## Mo3WO12 (Cm), P = 2 GPa
PBEsol results
lowest Γ-point phonon frequency excluding acoustic modes (imaginary reported as negative): -65.00 cm-1

## Cu2GeTe3 (Imm2), -1.5% axial strain in the [001] direction
PBEsol results
lowest Γ-point phonon frequency excluding acoustic modes (imaginary reported as negative): 45.67 cm-1

## KNaCdTe2 (I-4m2)
LDA results
lowest Γ-point phonon frequency excluding acoustic modes (imaginary reported as negative): 64.63 cm-1

## IrInS (Pmn21)
PBEsol results
lowest Γ-point phonon frequency excluding acoustic modes (imaginary reported as negative): 68.02 cm-1

## YSc5WO12 (P1)
r2SCAN results
lowest Γ-point phonon frequency excluding acoustic modes (imaginary reported as negative): 126.1 cm-1
one-third of the trace of the high-frequency dielectric tensor: 4.697
long-wavelength refractive index n∞ averaged over polarisation directions: 2.167

## CsCo2P2 (I4/mmm), -1.6% uniaxial strain along [001]
HSE06 results
lowest Γ-point phonon frequency excluding acoustic modes (imaginary reported as negative): 76.60 cm-1

## CdGaAlSSe3 (P1), (001) plane strained biaxially by -1%
SevenNet-0 (machine-learned potential) results
lowest Γ-point phonon frequency excluding acoustic modes (imaginary reported as negative): 59.97 cm-1

## Sr2CdO2ClBr (I4mm), in the unit cell of Sr2ZnO2ClBr
r2SCAN results
lowest Γ-point phonon frequency excluding acoustic modes (imaginary reported as negative): -161.4 cm-1
one-third of the trace of the high-frequency dielectric tensor: 3.692
long-wavelength refractive index n∞ averaged over polarisation directions: 1.921
signed birefringence (nε − nω): 0.007

## Sn2Si3C4Ge (P3m1), +1% axial strain in the [11-20] direction
r2SCAN results
lowest Γ-point phonon frequency excluding acoustic modes (imaginary reported as negative): 73.01 cm-1

## normal spinel Zn2SnO4 (Fd-3m), in the unit cell of Zn2PbO4
PBEsol results
lowest Γ-point phonon frequency excluding acoustic modes (imaginary reported as negative): 100.5 cm-1

## MoFe8 (I4/mmm), in the unit cell of MoCr8
PET-OMat-S (machine-learned potential) results
lowest Γ-point phonon frequency excluding acoustic modes (imaginary reported as negative): 129.1 cm-1

## ZrMgSi (P-6m2)
PET-OMAD-S (machine-learned potential) results
remark: doubtful: it relaxed to a cell whose proportions differ from the given one's by over 8%
lowest Γ-point phonon frequency excluding acoustic modes (imaginary reported as negative): 90.54 cm-1

## LiMgPtP (F-43m)
r2SCAN results
lowest Γ-point phonon frequency excluding acoustic modes (imaginary reported as negative): -100.2 cm-1

## SrMnGe (P4/nmm)
PBEsol results
remark: doubtful: the run may have ended in a false, metastable or unconverged electronic or spin state
lowest Γ-point phonon frequency excluding acoustic modes (imaginary reported as negative): 83.06 cm-1

## AgCu2Sn (I-4m2)
PET-OMat-S (machine-learned potential) results
lowest Γ-point phonon frequency excluding acoustic modes (imaginary reported as negative): 80.12 cm-1

## antiperovskite Ca3SnO
optB88-vdW results
lowest Γ-point phonon frequency excluding acoustic modes (imaginary reported as negative): 112.8 cm-1